Calculated properties

At the DFT (r2SCAN) level, layered hexagonal (held flat) GaN with Mg on 16.7% of the cation sites and Si on 16.7% of the cation sites (clamped to the wurtzite phase's (0001) plane at -2% biaxial strain, one quasi-random Ga32Mg8Si8N48 cell) (remark: not checked against measurements) shows a lattice constant a of 3.108 Å and a lattice constant c of 5.395 Å. At the DD-PBE0 on HSE06 geometries level, the Al_Si–Be_Si pair in 4H-SiC in P6₃mc (4H polytype, charge -1, spin 1, on the hexagonal site of Si and the hexagonal site of Si, about C1 symmetry, nucleus: Be with 3 C at 1.78 to 1.90 Å, part of the defect, 2.19 Å from the atom with the most spin) (remark: the ground state is unsure) shows an isotropic ⁹Be hyperfine coupling a of 2.97 MHz, an axial ⁹Be hyperfine coupling b (A∥ = a + 2b) of 0.68 MHz and a net spin on the atom (in its Voronoi cell) of 0.109 electrons. According to PBEsol on HSE06 geometries, Se_N in β-Si₃N₄ (charge +2, spin 1/2, on the N site with 3 Si at a mean 1.73 Å, about C3h symmetry, nucleus: N with 3 Si at 1.78 Å, 2.75 Å from the atom with the most spin, mean of 2 alike) has an isotropic ¹⁴N hyperfine coupling a of 14.6 MHz, an axial ¹⁴N hyperfine coupling b (A∥ = a + 2b) of 9.30 MHz, a quadrupole coupling eQVzz/h of ¹⁴N of -0.94 MHz and a net spin on the atom (in its Voronoi cell) of 0.180 electrons. At the B3LYP-D4/C-PCM with no outer waters level, aqueous [Ir(C6H5N3)(OH)(H2O)4]²⁺ (octahedral, singlet, ligand bound by 1 ring N, protonated at ring N; ligand, in any protonation state: benzotriazole) shows a bond length from Ir to the ligand's ring N of 2.004 Å, a bond length from Ir to hydroxide of 1.997 Å, a shortest bond length from Ir to water of 2.065 Å and a longest bond length from Ir to water of 2.134 Å. At the PBEsol on HSE06 geometries level, B on Ga's site next to Mn on Ga's site in wurtzite GaN in P63mc (charge -1, spin 5/2, about C1 symmetry, nucleus: Mn with 4 N at 2.07 to 2.12 Å, part of the defect and with the most spin) (remark: transition-metal guests' couplings missed their lab check; the orbital term is left out, and may be large) shows an isotropic ⁵⁵Mn hyperfine coupling a of -82.6 MHz and an axial ⁵⁵Mn hyperfine coupling b (A∥ = a + 2b) of -1.13 MHz. According to PBEsol ΔSCF on r2SCAN+rVV10 geometries, an N atom (in C6H14N; bonded to 2 C, and to Al of the surface) of the adsorbed product of the step SiH3(NiPr2) → SiH3* + NiPr2* on clean AlN(101̄0) (θ = 1.08 nm⁻²) (remark: its lab check passed, but had no case like this; the product may have lower forms) has a core-level N 1s binding energy (from the vacuum level of the adsorbate-free surface, calibrated to one measured line) of 402.82 eV and a core-level N 1s binding-energy shift (relative to the substrate's own line) of 1.46 eV. At the hybrid DFT (HSE06) level, the N_O substitutional defect near the Al₂O₃/GaN(0001) interface (2.7 Å deep in a-Al₂O₃ on Ga-face GaN (0001), interface 1, 3 Al neighbours) (remark: one site in one model; shallow levels aren't counted; includes a wider rearrangement of the stack) shows a stable charge with the Fermi level at the VBM of GaN of 1 e and a stable charge with the Fermi level at the CBM of GaN of -1 e. According to DD-r2SCAN, the Pt_Si–S_Si pair in Si (net spin moment: 1 μB for charge -1, 0 μB for charge -2, metastable defect configuration for charge -1) (remark: it has rearranged away from the named sites; one charge is never the lowest (negative U); such barriers missed their lab check, and real ones can be far lower) has a classical capture barrier from the configuration-coordinate curves (electron capture at charge -1) of 0.48 eV. According to DFT (r2SCAN), the C_O–Sr_Hf pair in ordered Hf₀.₅Zr₀.₅O₂ in Pc (polar orthorhombic phase, Hf and Zr in alternate (001) planes, charge -1, at a 3-fold site of O, C1 symmetry, atom: the defect's C, with 1 O, 2 Hf, 1 Zr and 1 Sr as neighbours) has an on-site force constant (stiffest axis, with all other atoms held) of 25.2 eV/Å², an on-site force constant (middle axis, with all other atoms held) of 21.6 eV/Å² and an on-site force constant (softest axis, with all other atoms held) of 7.04 eV/Å². According to r2SCAN on r2SCAN+rVV10 geometries, the reaction Si-O + HCl → Si-Cl + H-O of one molecule with one Si-O bond in borophosphosilicate glass with three B and two P to 14 Si (modelled as Si28B6P4O75) (at one 1.6 Å bond picked for a low product, with the attacked Si bonded to 4 O, and the leaving O to 1 B and 1 Si at an angle of 140° to the bond) (remark: not checked against measurements; the glass is a bond-switching model) has an energy of the molecule beside the bond before it reacts (relative to the free gas and the empty glass) of -0.14 eV. According to rev-vdW-DF2, Si₃H₈* dissociation to SiH₃SiHSiH₃* and H* on the Co/Si-terminated CoSi(100) surface with 13.7 preadsorbed Si atoms per nm² (cell cross-section 1.17 nm^2) (remark: this method missed its lab check on clean surfaces' barriers) has an activation barrier from the adsorbed reactant of 0.43 eV, a reverse activation barrier from the separately adsorbed products of 1.52 eV and an energy of the transition state relative to the gas-phase reactant of -0.15 eV. At the LAK on r2SCAN geometries level, a Zn atom (bonded to 4 O; 2.81 Å from the defect) at an O vacancy with one H 2.6 Å away (charge -1; as H on metal; the missing O was bonded to 1 Ga and 3 Zn; the metals nearest to the vacant site are Ga at 1.5 Å, Zn at 1.7 Å, Zn at 1.8 Å, Zn at 3.0 Å and Ga at 3.3 Å) in amorphous In-Ga-Zn oxide (In:Ga:Zn = 1:3:2) (remark: such values missed their lab check; a learned potential made the glass; metals trap two of the electrons, and in HSE06 such forms are almost never as stable as charge +1) shows a quadrupole coupling C_Q of ⁶⁷Zn of 40.2 MHz.